DFT results

1. K₅O in Pmmn: DFT (r2SCAN) average interband ε_2 from 800 to 2500 nm 3.9, average 700–1350 nm optical absorption per particle volume for a small spherical nanoparticle in water 62.3 μm² per μm³, average 400–700 nm optical absorption per particle volume for a small spherical nanoparticle in water 20.8 μm² per μm³
2. Cu₁₄Si₄Zn in I4̄2d: DFT (r2SCAN) average interband ε_2 from 800 to 2500 nm 51.3, average 700–1350 nm optical absorption per particle volume for a small spherical nanoparticle in water 4.6 μm² per μm³, average 400–700 nm optical absorption per particle volume for a small spherical nanoparticle in water 16.8 μm² per μm³
3. AgAl₄Zn in P6₃/mmc: DFT (r2SCAN) average interband ε_2 from 800 to 2500 nm 93.4, average 700–1350 nm optical absorption per particle volume for a small spherical nanoparticle in water 1.3 μm² per μm³, average 400–700 nm optical absorption per particle volume for a small spherical nanoparticle in water 4.5 μm² per μm³
4. γ'-MoC in P63/mmc: r²SCAN+rVV10 average interband ε_2 from 800 to 2500 nm 57.3, average 700–1350 nm optical absorption per particle volume for a small spherical nanoparticle in water 3.2 μm² per μm³, average 400–700 nm optical absorption per particle volume for a small spherical nanoparticle in water 11.9 μm² per μm³
5. Hf₂Ir in Fd3̄m: DFT (r2SCAN) average interband ε_2 from 800 to 2500 nm 35.0, average 700–1350 nm optical absorption per particle volume for a small spherical nanoparticle in water 4.1 μm² per μm³, average 400–700 nm optical absorption per particle volume for a small spherical nanoparticle in water 11.0 μm² per μm³
6. Al₂Mo₂Nb₃Re in C2: DFT (r2SCAN) average interband ε_2 from 800 to 2500 nm 60.3, average 700–1350 nm optical absorption per particle volume for a small spherical nanoparticle in water 3.8 μm² per μm³, average 400–700 nm optical absorption per particle volume for a small spherical nanoparticle in water 9.6 μm² per μm³
7. Ca₄IrMg in F4̄3m: DFT (r2SCAN) average interband ε_2 from 800 to 2500 nm 34.9, average 700–1350 nm optical absorption per particle volume for a small spherical nanoparticle in water 6.9 μm² per μm³, average 400–700 nm optical absorption per particle volume for a small spherical nanoparticle in water 31.8 μm² per μm³
8. Th2C3 in I-43d: DFT (r2SCAN) average interband ε_2 from 800 to 2500 nm 30.2, average 700–1350 nm optical absorption per particle volume for a small spherical nanoparticle in water 6.6 μm² per μm³, average 400–700 nm optical absorption per particle volume for a small spherical nanoparticle in water 16.1 μm² per μm³
9. Bi₃In₂ in I4̄3d: DFT (r2SCAN) average interband ε_2 from 800 to 2500 nm 75.0, average 700–1350 nm optical absorption per particle volume for a small spherical nanoparticle in water 2.6 μm² per μm³, average 400–700 nm optical absorption per particle volume for a small spherical nanoparticle in water 11.7 μm² per μm³
10. Ca₃Ga₃Ni₂ in Cmcm: DFT (r2SCAN) average interband ε_2 from 800 to 2500 nm 41.6, average 700–1350 nm optical absorption per particle volume for a small spherical nanoparticle in water 5.7 μm² per μm³, average 400–700 nm optical absorption per particle volume for a small spherical nanoparticle in water 25.2 μm² per μm³
11. NiPr₂Sn₄ in Pnma: DFT (r2SCAN) average interband ε_2 from 800 to 2500 nm 35.8, average 700–1350 nm optical absorption per particle volume for a small spherical nanoparticle in water 5.6 μm² per μm³, average 400–700 nm optical absorption per particle volume for a small spherical nanoparticle in water 14.3 μm² per μm³
12. MgZr3Ni8 in R3m: DFT (r2SCAN) average interband ε_2 from 800 to 2500 nm 59.8, average 700–1350 nm optical absorption per particle volume for a small spherical nanoparticle in water 3.3 μm² per μm³, average 400–700 nm optical absorption per particle volume for a small spherical nanoparticle in water 13.9 μm² per μm³
13. Hf₂Ni₂Sn in P4₂/mnm: DFT (r2SCAN) average interband ε_2 from 800 to 2500 nm 40.1, average 700–1350 nm optical absorption per particle volume for a small spherical nanoparticle in water 3.8 μm² per μm³, average 400–700 nm optical absorption per particle volume for a small spherical nanoparticle in water 12.5 μm² per μm³
14. ScCu3Al2 in P63/mmc: DFT (r2SCAN) average interband ε_2 from 800 to 2500 nm 37.3, average 700–1350 nm optical absorption per particle volume for a small spherical nanoparticle in water 4.8 μm² per μm³, average 400–700 nm optical absorption per particle volume for a small spherical nanoparticle in water 15.8 μm² per μm³
15. Ba₂LaTe₂Zn in P3̄m1, wavelength: 633, thickness: 10: DFT (r2SCAN) average interband ε_2 from 800 to 2500 nm 13.2
16. GeLu₃S₂ in Immm: DFT (r2SCAN) average interband ε_2 from 800 to 2500 nm 4.4, average 700–1350 nm optical absorption per particle volume for a small spherical nanoparticle in water 16.0 μm² per μm³, average 400–700 nm optical absorption per particle volume for a small spherical nanoparticle in water 13.9 μm² per μm³
17. Cu₃Ga₂Sc in P6₃/mmc: DFT (r2SCAN) average interband ε_2 from 800 to 2500 nm 42.4, average 700–1350 nm optical absorption per particle volume for a small spherical nanoparticle in water 4.4 μm² per μm³, average 400–700 nm optical absorption per particle volume for a small spherical nanoparticle in water 16.1 μm² per μm³
18. K6AlO3 in P-1: DFT (r2SCAN) average interband ε_2 from 800 to 2500 nm 6.2, average 700–1350 nm optical absorption per particle volume for a small spherical nanoparticle in water 66.3 μm² per μm³, average 400–700 nm optical absorption per particle volume for a small spherical nanoparticle in water 6.2 μm² per μm³
19. Ca₄InIr in C2/c: DFT (r2SCAN) average interband ε_2 from 800 to 2500 nm 36.9, average 700–1350 nm optical absorption per particle volume for a small spherical nanoparticle in water 6.3 μm² per μm³, average 400–700 nm optical absorption per particle volume for a small spherical nanoparticle in water 30.9 μm² per μm³
20. InO₂Sc₃ in Pmmn: DFT (r2SCAN) average interband ε_2 from 800 to 2500 nm 15.5, average 700–1350 nm optical absorption per particle volume for a small spherical nanoparticle in water 5.0 μm² per μm³, average 400–700 nm optical absorption per particle volume for a small spherical nanoparticle in water 17.5 μm² per μm³
21. Li3NiS8 in R-3: DFT (r2SCAN) average interband ε_2 from 800 to 2500 nm 13.3, average 700–1350 nm optical absorption per particle volume for a small spherical nanoparticle in water 14.3 μm² per μm³, average 400–700 nm optical absorption per particle volume for a small spherical nanoparticle in water 22.8 μm² per μm³
22. Mn2Al in I4/mmm: DFT (r2SCAN) average interband ε_2 from 800 to 2500 nm 28.8, average 700–1350 nm optical absorption per particle volume for a small spherical nanoparticle in water 4.7 μm² per μm³, average 400–700 nm optical absorption per particle volume for a small spherical nanoparticle in water 14.4 μm² per μm³
23. ScTa2C3 in Immm: DFT (r2SCAN) average interband ε_2 from 800 to 2500 nm 12.7, average 700–1350 nm optical absorption per particle volume for a small spherical nanoparticle in water 12.0 μm² per μm³, average 400–700 nm optical absorption per particle volume for a small spherical nanoparticle in water 12.3 μm² per μm³
24. Ca₂N₅Y₃Zn₂ in I4/mmm: DFT (r2SCAN) average interband ε_2 from 800 to 2500 nm 5.9, average 700–1350 nm optical absorption per particle volume for a small spherical nanoparticle in water 14.8 μm² per μm³, average 400–700 nm optical absorption per particle volume for a small spherical nanoparticle in water 12.0 μm² per μm³